First-principles data

Compound, Symmetry, System, Method, Remark, Result
β-Si3N4(0001) slab terminated by 6.0 NH2 and 6.0 NH per square nanometer of surface, -, "surface N atom (bonded to 2 H and Si, and to Ti of the adsorbate; donating an H bond to N; level with the adsorbate-free surface's top heavy atom) beside intact adsorbed Ti(OMe)4, surface concentration Γ = 0.67 nm⁻²", PBEsol ΔSCF on r²SCAN+rVV10 geometries, "its lab check passed, but had no case like this", "N 1s core-level binding energy (CLBE, from the surface's pre-adsorption vacuum level, aligned to one measured peak) 402.31 eV; N 1s binding energy shift relative to the substrate peak 1.75 eV"
"N/Ge(100), coverage 6.3 N nm⁻², adsorbed on the clean p(2×2) buckled-dimer reconstruction", -, "periodic surface cell, 1.28 nm² in area", r²SCAN+rVV10, "a rebuilt layer, which a real surface needn't reach; this method missed its lab check on level shifts", "vacuum level offset between the modified and unmodified surfaces (modified minus unmodified), referenced to the bulk-like region of the slab 0.07 eV"
polar orthorhombic (Pca21) HfO2 with Gd on 6.25% of the cation sites and compensating vacancies on 1.56% of the O sites, -, "(111) film at +2% biaxial strain, one quasi-random Hf30Gd2O63 cell, uniform polarization reversal with the polar and spacer layers swapping roles", PBEsol, not checked against measurements, total energy change on polarization reversal with the dopant configuration frozen 10.9 meV per formula unit; P_s = ΔP/2 along the c axis 42.4 μC/cm²
amorphous In-Ga-Zn oxide (In:Ga:Zn = 3:1:2), -, "In atom (with a share of the trapped electrons; neighbours O at 2.09, 2.14 and 2.19 Å; nearest metal Ga at 3.04 Å; 4.76 Å from the defect) at an O vacancy holding one H (charge -1; as H on metal; the missing O was bonded to 1 In and 2 Zn; nearest metals Zn at 1.8 Å, Zn at 2.0 Å, In at 2.1 Å, In at 3.3 Å and Ga at 3.4 Å)", LAK on r²SCAN geometries, "such values missed their lab check, which had only other elements; a learned potential made the glass; it may ionize in a larger cell; metals trap two of the electrons, and in HSE06 such forms are almost never as stable as charge +1", ¹¹⁵In C_Q -287 MHz; quadrupolar asymmetry 0.53
the first transition state in the aqueous cleavage of the Sn-O bond of Sn(OH)-OSnOH (a cluster model of SnO) by HF2⁻, -, "3 further explicit waters, etchant at 1 mol/L, a path on which the metal first binds the new group; at this point: Sn-F forms and H transfer", B3LYP-D4/C-PCM, -, "Sn–O(leaving group) distance 2.179 Å; unsigned wavenumber of the imaginary mode 726 cm^-1; length of the forming Sn–F bond 2.317 Å; ∠(forming bond, bond to LG) 83 deg"
bare Re(0001) surface, -, "ordered monolayer of the thiol C6H6S (R-SH → RS* + ½ H2, R = phenyl), 2-molecule cell, 4.36 molecules/nm²", rev-vdW-DF2, not checked against measurements, "monolayer formation energy per molecule from the uncoated substrate and the vapor (negative values favorable) -2.22 eV; ΔE_rxn per unit area (vs uncoated surface + gas, negative if exothermic) -9.7 eV/nm²; surface work function prior to functionalisation 5.28 eV"
a Si vacancy near the interface of SiO2 on 4H-SiC(1-100), -, "2.1 Å into the 4H-SiC from interface 2, at a site bonded to 4 C", TASK, one site in one model; a metastable level in HSE06; the defect moves or rebonds away from this site; includes a wider rearrangement of the stack; the same calculation in HSE06 missed its lab check, Fermi level above the 4H-SiC VBM at which charge states 0 and -1 have equal formation energy 1.86 eV
the aqueous cleavage of the Si-O bond of Si(OH)3-OSi(OH)3 (a cluster model of SiO2) by HF, -, "6 further explicit waters, etchant at 1 mol/L, associative path", ωB97M-V/SMD//B3LYP-D4, this method missed its lab check, "ΔG‡(25 °C, largest rise from reactants or any earlier minimum) 44.5 kJ mol⁻¹; base-10 logarithm of the per-bond Eyring rate in s⁻¹ at 25 °C and an etchant concentration of 1 mol L⁻¹ 5.0; per-bond log_10(k_TST/L mol⁻¹ s⁻¹) at 25 °C in the dilute limit 5.0"
a single Pt adatom at a B step (with a triangular microfacet) of Os(0001), -, -, PBEsol, -, E(step foot) − E(terrace) -0.831 eV
excess helium atom in a-Ti37Al27C36, -, "in one cell, at the most stable site, with nearby atoms Ti 1.99, C 2.57, C 2.63 Å away, without zero-point energy", RPBE on rescaled r²SCAN geometries, "not checked against measurements; a site's energy may be too low, if the glass itself settled; a cell of the glass isn't fully settled; a most stable site has a host atom moved to another place, and a lower one may have been missed; a learned potential made the glass", "ΔE_sol,min per atom (He gas reference) 1.50 eV"
C-type Y2O3, -, "Co-on-Y substitution (Co_Y), Y site in a shell of 6 O, mean radius 2.28 Å, charge states -1 and -2 with net moments of 3 μB and 2 μB respectively, the -1 state being metastable", r2SCAN, such energies were too low in their lab check, vertical absorption energy for exciting an electron from the defect at charge -2 to the conduction band 2.09 eV
ordered Hf0.5Zr0.5O2, "Cmmm, orthorhombic", Co-on-Hf substitution (Co_Hf), HSE06, -, "minimum Co–O interatomic distance in charge state -2 2.11 Å; distance of the Co atom from the lattice site, charge -2 0.00 Å; minimum Co–O interatomic distance in charge state -3 2.15 Å; distance of the Co atom from the lattice site, charge -3 0.00 Å"
gaseous Fe(CO)3(PF3), -, name: tricarbonyl(trifluorophosphine)iron, r²SCAN-D4//ωB97X-D3(BJ), "the singlet is spin-contaminated, so the true gap is probably about twice this; a ground state's spin is unsure", E_el(S = 0) − E_el(S = 1) 0.34 eV
cubic C, "Fd-3m, cubic", "(111) cleavage through a layer of interstitial H, 2 H per primitive in-plane unit cell (planar density 36.48 × 10¹⁴ cm⁻²), electrically neutral cell, fracture plane between layers originally 1.54 Å apart", PBEsol on rescaled r²SCAN geometries, not checked against measurements; the guests by themselves already part the crystal, change in rigid work of separation per H atom relative to the pure crystal -2.18 eV; σ_max of the rigid traction–separation curve (estimated at the r²SCAN peak position) 0.28 GPa; relative change in cohesive strength vs. the pure crystal (estimated at the r2SCAN peak-stress separation) -99.7 %
gaseous Ru(CO)4(OH2), -, name: aquatetracarbonylruthenium, binary-encounter-Bethe (BEB) theory on G0W0 levels//ωB97X-D3(BJ), not checked against measurements, Maxwellian EII rate coefficient at kT_e = 2 eV 9.1e-16 m³/s; Maxwellian EII rate coefficient at kT_e = 3 eV 5.3e-15 m³/s; Maxwellian EII rate coefficient at kT_e = 5 eV 2.8e-14 m³/s; Maxwellian EII rate coefficient at kT_e = 10 eV 1.4e-13 m³/s
(V_S + 2H) defect near the interface of amorphous SiO2 with a MoS2 monolayer, -, "1.5 Å inside the MoS2 monolayer, measured from interface 1", HISS, one site in one model; one charge is only metastable; includes a wider rearrangement of the stack; the same calculation in HSE06 missed its lab check, (-1/-2) charge transition level above the VBM of monolayer MoS2 2.57 eV
α-cristobalite SiO2(101) with 4.9 single silanols per nm², -, "band of the Ru-N stretch of NH bonded to N and Ru (one mode per cell) at the reacting site after the step O-Ru(EtCp)* + N2H4 → O-Ru(NHNH2)* + EtCpH (earlier: Ru(EtCp)(dmpd) binds at O-H and loses dmpd as Hdmpd; dmpd = 2,4-dimethylpentadienyl), 1.6 nm² cell", r²SCAN+rVV10, "such values missed their lab check in r2SCAN+rVV10; the product may have lower forms; less sure, as it couples to atoms that were held", "harm. freq. 523 cm^-1; harmonic freq. (deuterated, H → D) 504 cm^-1"
OH(ads) on Rh(211) (1.7 CH3C5H4/nm² preadsorbed), -, slab area 1.78 × 10⁻¹⁴ cm² per cell, rev-vdW-DF2, the layer has a lower arrangement that the search missed, "shortest O-Rh distance (adsorbate O, surface Rh) 2.09 Å; O-H bond length of the adsorbed species 0.98 Å"
Br/Si(100) at a coverage of 13.5 nm⁻² (substrate initially bare with p(2×2) buckled dimers), -, "recoil ejection of Br from the surface, 1.18 nm² slab at 0 K, outermost Br with 1 bond to substrate Si, launched at 5.369 eV along the outward normal, single run", r²SCAN molecular dynamics, -, local magnetic moment in the atomic spheres of the Br at 15.6 fs 0.00 Bohr magnetons; local magnetic moment in the atomic spheres of the Br at 33.2 fs 0.00 Bohr magnetons; local magnetic moment in the atomic spheres of the Br at 50.58 fs 0.00 Bohr magnetons; local magnetic moment in the atomic spheres of the Br at 78.3 fs 0.00 Bohr magnetons; local magnetic moment in the atomic spheres of the Br at 110.1 fs 0.40 Bohr magnetons; local magnetic moment in the atomic spheres of the Br at 157.79 fs 0.50 Bohr magnetons
formation of CH2C(CH2)N* and CHC* from CH2C(CH2)NCHC* on the Si-terminated (111) face of NiSi2 precoated with silicon at 15.6 at./nm², -, slab area 1.15 × 10⁻¹⁴ cm² per cell, harmonic transition-state theory on rev-vdW-DF2, "this method missed its lab check on clean surfaces' barriers; the surface itself rearranges; the barrier may be too high, as the path starts above the reactants' lowest state", log10 k_f(200 °C) in s⁻¹ -0.2; log10 k_f(300 °C) in s⁻¹ 2.3; log10 k_f(400 °C) in s⁻¹ 4.0
amorphous GaZnO_x (Ga/Zn = 1/5), -, "O atom (neighbours Zn at 1.82 Å (which has 3 O), Zn at 1.98 Å (4 O), Zn at 2.03 Å (4 O), Zn at 2.03 Å (4 O); 3.03 Å from the defect) at an O vacancy (charge +2; the missing O was bonded to 5 Zn; nearest metals Zn at 2.3 Å, Zn at 2.3 Å, Zn at 2.4 Å, Zn at 2.6 Å and Zn at 2.7 Å), broadened by 1 eV, energy scale aligned to the experimental peak of ZnO", r²SCAN with a full core hole, such values missed their lab check; a learned potential made the glass; includes a lasting rearrangement of the glass, onset energy of the oxygen K-edge NEXAFS spectrum at the 0.25 Mb level 532.16 eV; center of mass of the O K-edge XAS spectrum between 528 and 548 eV 538.90 eV; photon energy of the 1st of 4 absorption maxima at the oxygen K edge 534.4 eV; energy position of oxygen K-edge XANES peak 2 of 4 537.4 eV; O K-edge absorption peak energy (3rd of 4 peaks) 540.1 eV; oxygen K-edge absorption peak energy (4th of 4 peaks) 543.9 eV
oxygen vacancy in amorphous indium–tin–zinc oxide (In:Sn:Zn atomic ratio 4:1:1), -, "averaged over 3 O sites, each coordinated by 1 In, 1 Sn and 1 Zn", HSE06, a learned potential made the glass; not checked against measurements, lowest vacancy hopping barrier for a single hop in the +2 charge state 0.58 eV
Zn2SnO4 (P4122) with Mo at 1.5×10²¹ cm⁻³ on 12.5% of Sn sites, -, "neutral dopants in a periodic supercell, undoped r2SCAN lattice parameters, without SOC", TASK on r²SCAN geometries, not checked against measurements, "mean energy of the minority-spin Mo d level in the conduction band above the valence band edge 4.57 eV; minimum energy of the minority-spin Mo d band within the conduction band, measured from the valence-band edge 4.15 eV; E_top of the minority-spin Mo d conduction-band level − E_VBM 5.01 eV; electron filling of the minority-spin molybdenum d level within the conduction band 0.0 %; localisation on Mo of the minority-spin Mo d level resonant in the conduction band 72 %"
amorphous In-Ga-Zn oxide (In:Ga:Zn = 5:1:6), -, "O atom (bonded to 3 In and 1 Zn; 2.98 Å from the defect) at an O vacancy with one H 3.3 Å away (charge -1; as H on metal; the missing O was bonded to 2 In and 2 Zn; the metals nearest to the vacant site are In at 1.6 Å, Zn at 1.8 Å, Zn at 2.0 Å, Zn at 2.3 Å and Zn at 3.6 Å)", HSE06 on r²SCAN geometries, "such values missed their lab check; a learned potential made the glass; it may ionize in a larger cell; metals trap two of the electrons, and in HSE06 such forms are almost never as stable as charge +1", ¹⁷O C_Q 2.83 MHz